Q: What does rev-vdW-DF2 give for HCl adsorbed on Al/Ni-terminated NiAl(110) (remark: this method missed its lab check)?
A: The E_ads (negative if bound) is -0.23 eV.